Calculated properties

Crystal, Symmetry, Case, Theory, Result
HfZrSe4, C2/m, "sheet, 1 layer", PBE+D3(BJ), cleaving energy 0.43 J m-2
rutile ZnF2, P42/mnm, "neutral Zn vacancy, 24-atom cell", r2SCAN+D3(BJ), net spin magnetisation per cell 2 Bohr magnetons; largest local magnetic moment (spin contribution) 0.181 Bohr magnetons